According to detailed balance with unit sticking on rev-vdW-DF2, CH2NH adsorbed on the (010) surface of NiSi with mixed Ni/Si termination (lattice parameters b < a < c) (remark: this method missed its lab check on binding energies) has a log10 of the desorption rate constant in s⁻¹ (200 °C) of -7.5, a log10 of the desorption rate constant in s⁻¹ (300 °C) of -3.1 and a log10 of the desorption rate constant in s⁻¹ (400 °C) of 0.0. At the detailed balance with unit sticking on RPBE//rev-vdW-DF2 level, CO on (110)-oriented tetragonal MoSi2 with a mixed Mo/Si terminating layer (remark: the same calculation in rev-vdW-DF2 missed its lab check on binding energies) shows a log10 of the desorption rate constant in s⁻¹ (200 °C) of -1.0, a log10 of the desorption rate constant in s⁻¹ (300 °C) of 1.9 and a log10 of the desorption rate constant in s⁻¹ (400 °C) of 3.8. According to detailed balance with unit sticking on r²SCAN+rVV10//rev-vdW-DF2, H2 on the Al/Rh-terminated (110) surface of RhAl (remark: the same calculation in rev-vdW-DF2 missed its lab check on binding energies) has a log10 of the desorption rate constant in s⁻¹ (200 °C) of 7.3, a log10 of the desorption rate constant in s⁻¹ (300 °C) of 8.5 and a log10 of the desorption rate constant in s⁻¹ (400 °C) of 9.4. At the detailed balance with unit sticking on RPBE//rev-vdW-DF2 level, adsorbed CH2CCH2 on Al-terminated θ-CuAl2(001) (remark: the same calculation in rev-vdW-DF2 missed its lab check on binding energies) shows a log10 of the desorption rate constant in s⁻¹ (200 °C) of 3.2, a log10 of the desorption rate constant in s⁻¹ (300 °C) of 5.7 and a log10 of the desorption rate constant in s⁻¹ (400 °C) of 7.5. According to detailed balance with unit sticking on optB88-vdW//rev-vdW-DF2, the cyclo[C(CH2CH3)CH2CH2CHCHCH] surface species on ruthenium (10-15) (remark: the same calculation in rev-vdW-DF2 missed its lab check on binding energies) has a log10 of the desorption rate constant in s⁻¹ (200 °C) of -14.3, a log10 of the desorption rate constant in s⁻¹ (300 °C) of -8.6 and a log10 of the desorption rate constant in s⁻¹ (400 °C) of -4.6. According to detailed balance with unit sticking on r²SCAN+rVV10//rev-vdW-DF2, the SiBr2I2/TiSi(210) adsorption system (Si-terminated surface, crystal axes chosen so that b < c < a) (remark: the same calculation in rev-vdW-DF2 missed its lab check on binding energies; an adsorbate has partly split; some starts fell apart, so it may be short-lived) has a log10 of the desorption rate constant in s⁻¹ (200 °C) of -4.0, a log10 of the desorption rate constant in s⁻¹ (300 °C) of -0.4 and a log10 of the desorption rate constant in s⁻¹ (400 °C) of 2.1. According to detailed balance with unit sticking on r²SCAN+rVV10//rev-vdW-DF2, SiH3Cl adsorbed on Ni-terminated δ-Ni2Si(100) (axes b < a < c) (remark: the same calculation in rev-vdW-DF2 missed its lab check on binding energies) has a log10 of the desorption rate constant in s⁻¹ (200 °C) of -5.4, a log10 of the desorption rate constant in s⁻¹ (300 °C) of -1.6 and a log10 of the desorption rate constant in s⁻¹ (400 °C) of 1.1. At the detailed balance with unit sticking on r²SCAN+rVV10//rev-vdW-DF2 level, SiH3I adsorbed on Si-terminated PtSi(011) (axes b < a < c) (remark: the same calculation in rev-vdW-DF2 missed its lab check on binding energies) shows a log10 of the desorption rate constant in s⁻¹ (200 °C) of 10.2, a log10 of the desorption rate constant in s⁻¹ (300 °C) of 11.1 and a log10 of the desorption rate constant in s⁻¹ (400 °C) of 11.6. According to detailed balance with unit sticking on r²SCAN+rVV10//rev-vdW-DF2, chd adsorbed on Rh(211) (chd: 1,3-cyclohexadiene) (remark: the same calculation in rev-vdW-DF2 missed its lab check on binding energies; the slab's lower magnetic state isn't used) has a log10 of the desorption rate constant in s⁻¹ (200 °C) of -17.1, a log10 of the desorption rate constant in s⁻¹ (300 °C) of -11.1 and a log10 of the desorption rate constant in s⁻¹ (400 °C) of -6.8. At the detailed balance with unit sticking on optB88-vdW//rev-vdW-DF2 level, N2 adspecies on the Si termination of NbSi2(10-12) (remark: the same calculation in rev-vdW-DF2 missed its lab check on binding energies) shows a log10 of the desorption rate constant in s⁻¹ (200 °C) of 11.2, a log10 of the desorption rate constant in s⁻¹ (300 °C) of 11.9 and a log10 of the desorption rate constant in s⁻¹ (400 °C) of 12.3. According to detailed balance with unit sticking on optB88-vdW//rev-vdW-DF2, HI adsorbed on Si-terminated Mo5Si3(110) (remark: the same calculation in rev-vdW-DF2 missed its lab check on binding energies; some starts fell apart, so it may be short-lived) has a log10 of the desorption rate constant in s⁻¹ (200 °C) of 10.6, a log10 of the desorption rate constant in s⁻¹ (300 °C) of 11.4 and a log10 of the desorption rate constant in s⁻¹ (400 °C) of 11.9. At the detailed balance with unit sticking on rev-vdW-DF2 level, SiCl2F2 adspecies on the Si termination of Mo3Si(110) (remark: this method missed its lab check on binding energies) shows a log10 of the desorption rate constant in s⁻¹ (200 °C) of 13.0, a log10 of the desorption rate constant in s⁻¹ (300 °C) of 13.4 and a log10 of the desorption rate constant in s⁻¹ (400 °C) of 13.7. According to detailed balance with unit sticking on RPBE//rev-vdW-DF2, the HfBr4/HfSi(210) adsorption system (Si-terminated surface, crystal axes chosen so that b < c < a) (remark: the same calculation in rev-vdW-DF2 missed its lab check on binding energies) has a log10 of the desorption rate constant in s⁻¹ (200 °C) of 6.6, a log10 of the desorption rate constant in s⁻¹ (300 °C) of 8.5 and a log10 of the desorption rate constant in s⁻¹ (400 °C) of 9.8. At the detailed balance with unit sticking on rev-vdW-DF2 level, CoCp(CO)2 adsorbed on Si-terminated CoSi2(111) (remark: this method missed its lab check on binding energies) shows a log10 of the desorption rate constant in s⁻¹ (200 °C) of 5.0, a log10 of the desorption rate constant in s⁻¹ (300 °C) of 7.3 and a log10 of the desorption rate constant in s⁻¹ (400 °C) of 8.9. According to detailed balance with unit sticking on optB88-vdW//rev-vdW-DF2, the HCl adsorbate on Co(0001) (remark: the same calculation in rev-vdW-DF2 missed its lab check on binding energies) has a log10 of the desorption rate constant in s⁻¹ (200 °C) of 11.3, a log10 of the desorption rate constant in s⁻¹ (300 °C) of 11.7 and a log10 of the desorption rate constant in s⁻¹ (400 °C) of 11.9. At the detailed balance with unit sticking on r²SCAN+rVV10//rev-vdW-DF2 level, RhCp(CO)2 adsorbed on Si-terminated MnP-type RhSi(011) (axes b < a < c) (remark: the same calculation in rev-vdW-DF2 missed its lab check on binding energies; some starts fell apart, so it may be short-lived) shows a log10 of the desorption rate constant in s⁻¹ (200 °C) of -4.7, a log10 of the desorption rate constant in s⁻¹ (300 °C) of -0.7 and a log10 of the desorption rate constant in s⁻¹ (400 °C) of 2.1.